DFT results

gaseous Co(NH2NH)(EtCp) by PBE0-D3(BJ)//ωB97X-D3(BJ) -> energy of the quartet relative to the doublet 17.4 kJ/mol
gaseous Rh(CH3CH2O)F5 by r²SCAN-D4//ωB97X-D3(BJ) (remark: spin-contaminated; a ground state's spin is unsure; a species has a lower, rearranged form) -> energy of the quartet relative to the doublet -19.9 kJ/mol